DFT results

Hf3 N8 Si3 (Imm2), pressurized to 4 GPa
functional: r²SCAN
lattice constant a: 5.679 Å
b-axis length: 6.139 Å
c lattice constant: 8.769 Å
crystallographic density D_x: 7.950 g cm⁻³
mean NN distance: 1.858 Å
shortest bond length from Hf to its first coordination sphere: 2.021 Å

Sn3Si5Ge8 (Cm), Cm order with 50% unlike pairs
functional: GFN1-xTB (tight binding)
mean atomic volume: 24.7 Å^3/atom